First-principles data

r2SCAN+rVV10 run on non-crystalline Ta₀.₅₅Bi₀.₄₅O₂.₀₅ (remark: a learned potential made the glass) finished: gravimetric density = 8.258 g/cm3, elastic modulus = 72.3 GPa, average cation CN = 5.67, mean bond length ⟨d⟩ = 2.129 Å, per-atom formation energy = -2.44 eV atom⁻¹